We ran rev-vdW-DF2 on the band of the skeletal bend at N bonded to two C and Hf (mixed with the skeletal bend at Hf bonded to N and four O; one mode per cell) at the reacting site after the step O-H* + (O)2Hf(NEtMe)2* → (O)3Hf(NEtMe)* + HNEtMe (earlier: Hf(NEtMe)4 binds at O-H and loses NEtMe as HNEtMe, then the grafted group loses NEtMe as HNEtMe to another O-H) on amorphous SiO2 slab bearing 4.1 OH per square nanometer of surface (computational cell 1.5 nm² in area) (remark: not checked against measurements; one small patch, and a learned potential made the glass; the product may have lower forms) and found that its infrared intensity (per cell, field normal to the surface) is 1.1 km/mol. When an added Hf atom in a-Cu50Zr50 (relaxation started from the biggest holes in the network, averaged over sites) is calculated with RPBE on r²SCAN geometries (remark: the same calculation in r2SCAN missed its lab check; a learned potential made the glass; other atoms move most in some hops; single hops understate the barrier to diffusion), the barrier of the easiest single hop is 0.96 eV. We ran r²SCAN+rVV10 on the reaction O-WF5* + H2O → O-WF4(OH)* + HF (co-reactant's ligand exchange; following O-H* + WF6 → O-WF5* + HF; the grafted W is bonded to one O of the surface) on hydroxylated α-phase Al2O3(0001) at 15.3 bridging OH per nm² (simulation box cross-sectional area: 1.37 nm2) and found that its zero-point correction to the activation barrier (from the adsorbed state) is -0.05 eV, its zero-point correction to the transition-state energy (relative to the separated reactants) is 0.04 eV and its zero-point correction to the adsorption energy before reaction is 0.09 eV. We ran r2SCAN on Si substituting for Mo at the coincidence interface of tetragonal MoSi2(110) with Si-terminated 3C-SiC(111) (antisite at an Mo site, 1.3 Å from the interface plane, 0.71 nm² of interface per antisite, matching 4:9 surface unit cells, rotated 0.1°, SiC at -2% and -2.3% strain) (remark: not checked against measurements; an idealized interface, with no sites tried inside the SiC) and found that its segregation energy from a substitutional site in bulk MoSi2 (negative if bound) is -2.69 eV. We ran r2SCAN on the recoil ejection of Si from the surface of bare β-Si3N4(10-10) (Si atom 0.55 Å below the topmost atom, with 4 Si-N bonds to the surface, recoil along the outward surface normal, 1.32 nm² cell, 0 K) and found that its mean length of its Si-N bonds to the surface (before the kick) is 1.79 Å, its Bader charge of the kicked Si (before the kick) is 2.97 e and its mean Bader charge of the N bonded to it (before the kick) is -2.28 e. We ran r2SCAN on an Al substitutional on Si neighboring a F interstitial defect in 4H-silicon carbide (space group P63mc) (charge-state-specific ground-state geometry) (remark: the pair may not be bound; its two charges lie on unlike sites or axes; not checked against measurements) and found that its transition level above valence band (0/-2) is 1.19 eV, its pressure coefficient of the transition level's height above the valence band (0/-2) is 0 meV/GPa and its pressure coefficient of the transition level's depth below the conduction band (0/-2) is 3 meV/GPa. When the Langmuir–Hinshelwood reaction of Ta(CH3)3(NH)Cl2* with H* yielding Ta(CH3)2(NH)Cl2* and CH4* on N-terminated epsilon-TaN(10-11) is calculated with harmonic transition-state theory on rev-vdW-DF2 (remark: this method missed its lab check on barriers; the path may rise further; a lower path, on which other bonds change too, may exist; only an estimate, as no saddle converged), the log10 of the forward rate constant in s⁻¹ (200 °C, per site at unit coverages) is -5.0, the log10 of the forward rate constant in s⁻¹ (300 °C, per site at unit coverages) is -1.7, the log10 of the forward rate constant in s⁻¹ (400 °C, per site at unit coverages) is 0.7 and the log10 of the backward rate constant in s⁻¹ (300 °C, per site at unit coverages) is -10.8. When amorphous Ir45Ta55 with one Ir atom replaced by Y (averaged over sites) is calculated with r2SCAN (remark: a learned potential made the glass), the Bader charge of Y is 1.43 e, the Bader volume of Y is 13.0 Å³, the magnetic moment of Y is 0 μB and the distance from Y to its nearest atom is 2.67 Å. When polar orthorhombic (Pca21) Hf0.75Zr0.25O2 with Ba on 6.25% of the cation sites and compensating vacancies on 3.12% of the O sites (stress-free, one quasi-random Hf23Zr7Ba2O62 cell) is calculated with HSE06 (remark: not checked against measurements), the mean optical permittivity is 4.42. When a near-interface V_O–Cl defect in the o-Hf0.5Zr0.5O2(100)/a-Al2O3 stack (at a depth of 0.0 Å in amorphous Al2O3 from interface 1) is calculated with r2SCAN (remark: one site in one model; a lower structure may be missing; not checked against measurements), the passivation reaction energy (negative if exothermic) exchanging atoms with Cl2 molecules (Fermi level at mid-gap of orthorhombic Hf0.5Zr0.5O2) is -0.55 eV and the passivation reaction energy (negative if exothermic) from HCl, releasing 1/2 H2 (Fermi level at mid-gap of orthorhombic Hf0.5Zr0.5O2) is 0.41 eV. When a threefold-coordinated Ga with a dangling bond, bonded to two As and one O, near the interface of Al2O3 on the cation-terminated In0.5Ga0.5As(001) surface (0.5 Å into the In0.5Ga0.5As from interface 1, the upper cation-terminated (001) face of In0.5Ga0.5As against Al2O3, total charge 0, reaction: among the atoms of Ga• + NH3, a step that breaks N-H and forms Ga-H and Al-O) is calculated with HISS + transition-state theory with a kT/h prefactor (remark: one path at one site in one model; a more direct path may be much lower; an end point may not be fully relaxed; not checked against measurements), the log10 of the zero-point-corrected forward rate per second (at 125 °C) is -7.5 and the log10 of the zero-point-corrected forward rate per second (at 400 °C) is 1.0. We ran optB88-vdW on rev-vdW-DF2 geometries on an ordered monolayer of the sulfonic acid C8H18O3S (R-SO3H → RSO3* + ½ H2, R = octyl) on clean Ni(111) single-crystal surface (packing density 3.85 molecules/nm², 1 per supercell) (remark: not checked against measurements; noisy by about 0.05 eV) and found that its work function of the uncoated surface is 5.39 eV. We ran r2SCAN on an O atom (bonded to 1 In and 2 Ga; 3.01 Å from the defect) at an O vacancy holding two H (charge +2; as one H on metal and a hydroxyl; the missing O was bonded to 1 In, 1 Ga and 1 Zn; nearest metals Zn at 1.9 Å, Ga at 2.1 Å, In at 2.9 Å, Ga at 3.3 Å and Ga at 3.3 Å) in amorphous In-Ga-Zn oxide (In:Ga:Zn = 1:2:1) (remark: not checked against measurements; a learned potential made the glass; without the cell's charged background, about 0.2 eV higher per unit of positive charge; with the core hole its sign may differ) and found that its initial-state O 1s binding-energy shift (relative to its element's mean in the defect-free film) is 0.76 eV and its initial-state O 1s binding-energy shift (relative to the same atom without the defect) is 0.19 eV. We ran rev-vdW-DF2 on CH3CH2I(ad) → CH3CHI(ad) + H(ad) on Cp/Rh(111) (Cp precoverage 1.9 × 10¹⁴ cm⁻²) (slab area 1.57 × 10⁻¹⁴ cm² per cell) (remark: this method missed its lab check on clean surfaces' barriers; any barrier to entering the layer is left out; only an estimate, as no saddle converged; a reactant or product has no intact minimum; further bonds break past the saddle) and found that its energy of the transition state relative to the gas-phase reactant is -0.77 eV. We ran HSE06 on r²SCAN geometries on InAlP2 (P-4m2) with Te on 3.12% of the P sites (6.8×10²⁰ cm⁻³) (ordered alloy, periodic array of neutral dopants, at the undoped r2SCAN lattice, no spin-orbit coupling) (remark: not checked against measurements; the sampled k-points may miss some valleys) and found that its Fermi level above the conduction band edge is 0.305 eV. We ran PBE0-D3(BJ)/SMD//B3LYP-D4 with no outer waters on the aqueous conversion of [Ag(C10H12N2O8)(H2O)]³⁻ (roughly trigonal bipyramidal, singlet, ligand bound by 2 amine N and 2 carboxyl O) to [Ag(C10H12N2O8)]³⁻ (trigonal bipyramidal, singlet, ligand bound by 2 amine N and 3 carboxyl O) (balanced by liquid water; ligand, in any protonation state: ethylenediaminetetraacetate) (remark: not checked against measurements) and found that its standard Gibbs energy change at 25 °C is -0.9 kJ/mol. We ran PW6B95-D3(BJ)//ωB97X-D3(BJ) on Rh(hfac)(CO)2 + AlCl3 → RhCl(CO)2 + Al(hfac)Cl2 (gas phase) (hfac: hexafluoroacetylacetonate) (remark: not checked against measurements) and found that its reaction enthalpy at 298 K is -27.8 kJ/mol. When Ta segregant at the coincidence interface between Ir(111) and β-Si3N4(0001) (interfacial solute density of one atom per 1.60 nm², 25:3 surface cells in coincidence at 30°, Si3N4 side strained by 3.2% and 3.2%) is calculated with PBEsol (remark: not checked against measurements; an idealized interface, with no sites tried inside the Si3N4), the segregation energy from a substitutional site in bulk Ir (negative if bound) (most stable site) is -0.74 eV. We ran r²SCAN+rVV10 on one Ca atom on a free-standing graphene membrane with a F-terminated nanopore made by removing one six-membered ring, with 6 rim atoms bearing one F each (adsorbed state, relaxed) (remark: the spin state depends on the k-mesh) and found that its Hirshfeld moment of Ca is 0.00 μB and its net spin moment is 0.0 μB. We ran TASK on interstitial O near the interface of SiO2 on the polar faces of 4H-SiC (0.3 Å into the 4H-SiC from interface 1, the Si face, (0001), of 4H-SiC against SiO2, bonded to 1 C + 1 Si at charge 0, bonded to 2 Si at charge -2) (remark: one site in one model; the defect moves or rebonds away from this site; its depth differs with its charge; the same calculation in HSE06 missed its lab check) and found that its transition level above valence band of 4H-SiC (0/-2) is 1.86 eV. We ran r2SCAN on interstitial H (charge +1) in amorphous mixed oxide of indium, gallium and zinc in the atomic proportions 5:1:6 (remark: not checked against measurements; a learned potential made the glass; without the cell's charged background, about 0.2 eV higher per unit of positive charge; with the core hole its sign may differ; some sites aren't minima in HSE06; some sites include a lasting rearrangement of the glass) and found that its initial-state O 1s binding-energy shift (averaged over the O other than a hydroxyl's within 4 Å of the defect, relative to the same atoms without it, mean over 30 sites) is 0.08 eV, its initial-state O 1s binding-energy shift (averaged over the O other than a hydroxyl's within 4 Å of the defect, relative to the same atoms without it, lowest of 30 sites) is -0.11 eV and its initial-state O 1s binding-energy shift (averaged over the O other than a hydroxyl's within 4 Å of the defect, relative to the same atoms without it, highest of 30 sites) is 0.21 eV. We ran HSE06 on a Sn substitutional on S in 1T-hafnium disulfide (remark: a charge may not be stable) and found that its transition level below conduction band (0/-1) is 0.08 eV. We ran r2SCAN on a Sc substitutional on Al neighboring a vacancy on the Al sublattice in w-aluminum nitride (M_tot = 2 μ_B at q = -1, M_tot = 1 μ_B at q = -2) and found that its mass-weighted displacement ΔQ between the charge states (-1/-2) is 1.18 amu^½ Å and its largest displacement of an atom between the charge states (-1/-2) is 0.17 Å. When a Cu substitutional on Zn neighboring a S substitutional on O in B4 zinc oxide (charge 0, spin 1/2, about Cs symmetry, nucleus: O with 4 Zn at 1.98 to 1.99 Å, 2.85 Å from the atom with the most spin) is calculated with r²SCAN on HSE06 geometries (remark: in a test radical the isotropic part was over 25% off the all-electron value), the isotropic ¹⁷O hyperfine coupling a is -5.35 MHz and the axial ¹⁷O hyperfine coupling b (A∥ = a + 2b) is -1.53 MHz.